DFT results

Ag3 K1 Te2 in C2/m, (110) surface plane, t_film = 8.6 Å
functional: r²SCAN
mean distance to the nearest neighbour: 2.858 Å
distance between the film's outermost nuclei: 7.486 Å
shortest distance between two atoms: 2.618 Å

Cu3 O4 Sr1 in Cmmm, In dopant on a Cu site (In_Cu) (site 1 of 2), substituted fraction x = 1/12
functional: GGA-PBEsol
remark: doubtful
net spin moment of the cell: 1.615 μB

Ge2 Ru1 Sc6 in P-62m, (10-10) surface plane, t_film = 18.7 Å
functional: GGA-PBEsol
density of states within about 0.2 eV of the Fermi level: 0.891 states/eV per atom

Zr3SSe5 in P31m
functional: rev-vdW-DF2
computed smallest direct gap: 1.038 eV